Simulation summary

Within PBE, the Al–Si(110) contact with 3 ML of ZnS inserted at the interface is found to have a Schottky barrier height for electrons of 1.00 eV, a common logarithm of the midgap density of states (DOS) of 12.94 per eV and cm² and a work of separation of 1.11 J m⁻². the B-type NiSi2 contact to 2.5 × 10²⁰ cm⁻³ doped Si was studied in r²SCAN, where its Schottky barrier height for electrons equals 0.683 eV, its depth of the electron chemical potential in the slab's own bands equals 0.00 eV, its log10 of the n-type specific contact resistivity equals -8.31 Ω cm² and its log10 of the p-type specific contact resistivity equals -9.02 Ω cm². Au on H on 1-plane Si on GaP(110) was studied in LDA, where its Schottky barrier height for electrons equals 2.04 eV, its common logarithm of the midgap density of states (DOS) equals 13.68 per eV and cm² and its slope parameter S equals 0.39. the PtSi2–silicon junction (A orientation, doping density 2.5 × 10²⁰ per cm³) was studied in r²SCAN, where its Schottky barrier height for electrons equals 0.641 eV, its depth of the electron chemical potential in the slab's own bands equals 0.00 eV, its log10 of the n-type specific contact resistivity equals -8.40 Ω cm² and its log10 of the p-type specific contact resistivity equals -8.98 Ω cm². Within PBE, the Y3Si5/Si interface with 1/3 ML Al in plane 1 and a doping concentration of 1 × 10²⁰ cm⁻³ is found to have a Schottky barrier height for electrons of 0.337 eV, a work of separation of 2.71 J m⁻², a depth of the electron chemical potential in the slab's own bands of 0.00 eV and a log10 of the p-type specific contact resistivity of -8.32 Ω cm². CoSi2 on Si, type B, doped to 3 × 10²⁰ cm⁻³ was studied in r²SCAN, where its Schottky barrier height for electrons equals 0.544 eV, its depth of the electron chemical potential in the slab's own bands equals 0.00 eV and its log10 of the p-type specific contact resistivity equals -8.94 Ω cm². platinum on the antimony-covered, 3-atomic-plane-thick GaP film on (110) silicon was studied in LDA, where its Schottky barrier height for electrons equals 0.896 eV, its common logarithm of the midgap density of states (DOS) equals 13.36 per eV and cm² and its work of separation equals 1.70 J m⁻². the Ti–ZnS–GaP(110) heterostructure with 3 atomic planes of ZnS was studied in LDA, where its Schottky barrier height for electrons equals 1.61 eV, its common logarithm of the midgap density of states (DOS) equals 13.15 per eV and cm² and its work of separation equals 1.39 J m⁻². Ag on 3-plane BeTe on Ge(110) was studied in LDA, where its Schottky barrier height for electrons equals 0.768 eV, its work of separation equals 1.31 J m⁻² and its slope parameter S equals 0.20. Pt/2-plane ZnS/GaP(110) with H at the Pt/ZnS interface was studied in PBE, where its Schottky barrier height for electrons equals 1.97 eV, its common logarithm of the midgap density of states (DOS) equals 13.08 per eV and cm², its work of separation equals 0.982 J m⁻² and its slope parameter S equals 0.47. the Ag–ZnS–GaAs(110) heterostructure with 3 atomic planes of ZnS was studied in r²SCAN, where its Schottky barrier height for electrons equals 1.14 eV. Pt on 2-plane AlP on Si(110) was studied in LDA, where its Schottky barrier height for electrons equals 0.940 eV, its common logarithm of the midgap density of states (DOS) equals 13.87 per eV and cm² and its work of separation equals 2.05 J m⁻². Within r²SCAN, Ir on 3-plane Si on GaP(110) is found to have a Schottky barrier height for electrons of 1.31 eV. Within LDA, La/2-plane AlP/GaP(110) with H at the La/AlP interface is found to have a Schottky barrier height for electrons of 1.28 eV, a common logarithm of the midgap density of states (DOS) of 13.58 per eV and cm² and a work of separation of 2.27 J m⁻². the La–Ge(110) contact with 3 ML of ZnSe inserted at the interface was studied in PBE, where its Schottky barrier height for electrons equals 0.374 eV and its work of separation equals 0.842 J m⁻². the Rh–Si(110) contact with 1 ML of ZnS inserted at the interface was studied in PBE, where its Schottky barrier height for electrons equals 1.08 eV, its work of separation equals 1.93 J m⁻² and its slope parameter S equals 0.16.